First-principles data

When ordered Mo0.75W0.25S2 [#25] (+1.6% biaxial strain in the (010) plane) is calculated with GLLB-SC, the directionally averaged hole effective mass (harmonic mean) is 0.656 m_e.

When vacancy-ordered double perovskite Cs2PtCl6 (+1% uniaxial strain along [111], other dimensions held) is calculated with SCAN, the directionally averaged hole effective mass (harmonic mean) is 3.561 m_e, the elastic strain energy is 0.086 meV/atom and the axial stress under uniaxial loading (tensile positive) is 0.288 GPa.

We ran optB88-vdW on GeSc2Se2Te2 [Imm2] (remark: doubtful) and found that its directionally averaged hole effective mass (harmonic mean) is 0.531 m_e.

When WMoSe2Te2 [P3m1] (+4.5% shear strain between [11-20] and [0001]) is calculated with GLLB-SC, the directionally averaged hole effective mass (harmonic mean) is 1.059 m_e.

When a 2D sheet of ordered Hf0.5Zr0.5S2 (+6% biaxial strain in its plane) is calculated with WC (remark: doubtful), the directionally averaged hole effective mass (harmonic mean) is 1.097 m_e.

We ran r²SCAN on GaYN2 [#115] and found that its directionally averaged hole effective mass (harmonic mean) is 1.402 m_e.

When ordered Ba0.5Sr0.5Zr0.5Hf0.5O3 [#216] is calculated with r²SCAN (remark: doubtful), the directionally averaged hole effective mass (harmonic mean) is 1.262 m_e.

We ran PW91 on Ga3AlP4 [Amm2] and found that its directionally averaged hole effective mass (harmonic mean) is 0.226 m_e.